Computed values

compound; system; functional; remark; thermodynamically stable charge state for all Fermi levels in the gap of amorphous InGaZnO4 [e]
defect complex of an oxygen vacancy and an added chlorine atom near the a-SiO2/a-InGaZnO4 heterointerface (model 2); distance from interface 1 into the amorphous InGaZnO4: 1.2 Å; r²SCAN; "one site in one model; shallow levels aren't counted"; 1